- Ga4GeO4(100) surface (I-4): r²SCAN surface energy per unit area 0.58 J m⁻²
- Ti2AlNi4Li5O12(13-3) surface (C2): r²SCAN surface energy per unit area 0.99 J m⁻²
- Bi2PtBa4(103) surface (I-42d): r2SCAN+rVV10 (remark: may be polar) surface energy per unit area 0.60 J m⁻²
- Ti5Zr3Bi8O28(010) surface (P1): r²SCAN surface energy per unit area 0.78 J m⁻²
- K3Na4Mn12Ga4As12Te4 (P-3m1), (10-12) surface: r²SCAN surface energy per unit area 0.61 J m⁻²
- SrMg2N2 (P-3m1), (01-12) surface: r²SCAN surface energy per unit area 1.05 J m⁻²
- La4As2O4S5(01-1) surface (P1): r2SCAN+rVV10 surface energy per unit area 0.72 J m⁻²
- Pd3CuO4(111) surface (Pmna): r2SCAN+rVV10 surface energy per unit area 1.56 J m⁻²
- Au4ZrSc3(110) surface (Im-3m): r²SCAN surface energy per unit area 1.27 J m⁻²
- Rh3GaCo2S8(0001) surface (R-3m): r2SCAN+rVV10 (remark: may be polar) surface energy per unit area 1.07 J m⁻²
- Ni2SrGe(0001) surface (R-3m), nonmagnetic calculation: r²SCAN surface energy per unit area 1.04 J m⁻²
- AlInLi2(021) surface (Pmma): r²SCAN surface energy per unit area 0.70 J m⁻²